a mean-field microkinetic model on r2SCAN+rVV10//rev-vdW-DF2 (worse than guessing on published processes) predicts that CoAl growth by thermal ALD (Co₂(CO)₈ → Al(CH₃CH(CH₂)CH₃)3) on CoAl(110) with Al/Co termination (doses: 10 Pa for 2 s then 100 Pa for 10 s, with 5 s purges) (remark: this model missed its lab check; growth from the precursor alone may be false; the model has no sink for the precursor's carbon, so any that stays limits growth; the slab's lower magnetic state isn't used; unlimited, CVD-like growth from an endless supply of gas, off the film's composition, with solid C favoured; not yet steady) has a net Al growth per cycle (100 °C) of 0.00 atoms/nm² and a net Co growth per cycle (100 °C) of 0.27 atoms/nm².

a mean-field microkinetic model on optB88-vdW//rev-vdW-DF2 (worse than guessing on published processes) gives three-step thermal ALD of RhAl with RhH(PF₃)₄, Al(CH₃)₃ and H₂ pulses, in that order, on RhAl(110) with mixed Al–Rh termination (doses: 10 Pa for 2 s then 100 Pa for 10 s then 100 Pa for 10 s, with 5 s purges) (remark: this model missed its lab check; growth from the precursor alone may be false; no growth of RhAl, with solid C favoured; that may be false, as this functional puts deposition too far uphill; not yet steady) a net Al growth per cycle (200 °C) of 0.026 atoms/nm², a net Rh growth per cycle (200 °C) of 0.00 atoms/nm², a net Al growth per cycle (300 °C) of 0.19 atoms/nm² and a net Rh growth per cycle (300 °C) of 0.016 atoms/nm².

a mean-field microkinetic model on r2SCAN+rVV10//rev-vdW-DF2 (worse than guessing on published processes) predicts that thermal ALD of CuAl2 on Al-terminated θ-CuAl2(001) from [Cu(iPr-amd)]2, then Al(C2H5)3 (doses: 10 Pa for 2 s then 100 Pa for 10 s, with 5 s purges, iPr-amd: N,N'-diisopropylacetamidinate) (remark: this model missed its lab check; the precursor already loosens a ligand as it lands; the model has no sink for the precursor's carbon, so any that stays limits growth; saturation is unsure, as dense layers rebuild the surface; no growth of CuAl2, with solid C favoured; that may be false, as this functional puts deposition too far uphill) has a net Al growth per cycle (200 °C) of 0.00 atoms/nm² and a net Cu growth per cycle (200 °C) of 0.00 atoms/nm².

a mean-field microkinetic model on optB88-vdW//rev-vdW-DF2 (worse than guessing on published processes) gives Al₃Sc growth by thermal ALD (ScCl₃ → Al(CH₃CH(CH₂)CH₃)3) on Al₃Sc(111) with Al/Sc termination (doses: 10 Pa for 2 s then 100 Pa for 10 s, with 5 s purges) (remark: this model missed its lab check; the cycles deposit an excess of the co-reactant's metal; the co-reactant alone keeps depositing its own metal) a net Al growth per cycle (200 °C) of 200 atoms/nm² and a net Sc growth per cycle (200 °C) of 0.039 atoms/nm².

a mean-field microkinetic model on r2SCAN+rVV10//rev-vdW-DF2 (worse than guessing on published processes) predicts that RuAl thermal ALD (RuH₂(PF₃)₄/purge/Al(N(CH₃)₂)3/purge/H₂/purge) on the Al-terminated (100) surface of RuAl (doses: 10 Pa for 2 s then 100 Pa for 10 s then 100 Pa for 10 s, with 5 s purges) (remark: this model missed its lab check; growth from the precursor alone may be false; no growth of RuAl, with solid C favoured; that may be false, as this functional puts deposition too far uphill; the co-reactant alone keeps depositing its own metal) has a net Al growth per cycle (300 °C) of 0.00 atoms/nm² and a net Ru growth per cycle (300 °C) of 0.00 atoms/nm².

a mean-field microkinetic model on RPBE//rev-vdW-DF2 (worse than guessing on published processes) predicts that thermal ALD of Al3Ti on Al-terminated Al3Ti(110) from TiCpCl3, then AlI3, then H2 (doses: 10 Pa for 2 s then 100 Pa for 10 s then 100 Pa for 10 s, with 5 s purges) (remark: this model missed its lab check; the model has no sink for the precursor's carbon, so any that stays limits growth; no growth of Al3Ti; that may be false, as this functional puts deposition too far uphill) has a net Al growth per cycle (100 °C) of 0.00 atoms/nm², a net Ti growth per cycle (100 °C) of 0.00 atoms/nm², a net Al growth per cycle (200 °C) of -0.054 atoms/nm² and a net Ti growth per cycle (200 °C) of -0.018 atoms/nm².

a mean-field microkinetic model on rev-vdW-DF2 (worse than guessing on published processes) predicts that thermal ALD growth of NiAl (Ni(CO)₄ → Al(N(CH₃)₂)3 → H₂) on NiAl(110) with mixed Al/Ni termination (doses: 10 Pa for 2 s then 100 Pa for 10 s then 100 Pa for 10 s, with 5 s purges) (remark: this model missed its lab check; growth from the precursor alone may be false; the model has no sink for the precursor's carbon, so any that stays limits growth; unlimited, CVD-like growth from an endless supply of gas, off the film's composition; the amount may depend on the film's assumed reach; the precursor alone deposits more if its residues can form a compound) has a net Al growth per cycle (400 °C) of 1700 atoms/nm² and a net Ni growth per cycle (400 °C) of 990 atoms/nm².

a mean-field microkinetic model on rev-vdW-DF2 (worse than guessing on published processes) gives thermal ALD of Al3Ta on Al-terminated Al3Ta(110) from Ta(N(CH3)2)5, then AlCl3, then H2 (doses: 10 Pa for 2 s then 100 Pa for 10 s then 100 Pa for 10 s, with 5 s purges) (remark: this model missed its lab check; the model has no sink for the precursor's carbon, so any that stays limits growth; saturation is unsure, as dense layers rebuild the surface; no growth of Al3Ta, with solid TaC favoured; that may be false, as this functional puts deposition too far uphill; not yet steady) a net Al growth per cycle (200 °C) of -0.0060 atoms/nm², a net Ta growth per cycle (200 °C) of 0.00 atoms/nm², a net Al growth per cycle (300 °C) of -0.088 atoms/nm² and a net Ta growth per cycle (300 °C) of 0.00 atoms/nm².

a mean-field microkinetic model on rev-vdW-DF2 (worse than guessing on published processes) gives thermal ALD of TiAl on Al-terminated γ-TiAl(110) from TiF4, then AlH(CH3)2 (doses: 10 Pa for 2 s then 100 Pa for 10 s, with 5 s purges) (remark: this model missed its lab check; some by-products' volatility is assumed; saturation is unsure, as dense layers rebuild the surface; no growth of TiAl, with solid TiC favoured; that may be false, as this functional puts deposition too far uphill) a net Al growth per cycle (100 °C) of 0.00 atoms/nm² and a net Ti growth per cycle (100 °C) of 0.00 atoms/nm².

a mean-field microkinetic model on rev-vdW-DF2 (worse than guessing on published processes) gives thermal ALD of IrAl on Al/Ir-terminated IrAl(110) using sequential pulses of Ir(acac)(CO)₂, AlCl₃ and H₂ (doses: 10 Pa for 2 s then 100 Pa for 10 s then 100 Pa for 10 s, with 5 s purges, acac: acetylacetonate) (remark: this model missed its lab check; growth from the precursor alone may be false; the model has no sink for the precursor's carbon, so any that stays limits growth; self-limited growth) a net Al growth per cycle (300 °C) of 1.1 atoms/nm² and a net Ir growth per cycle (300 °C) of 1.3 atoms/nm².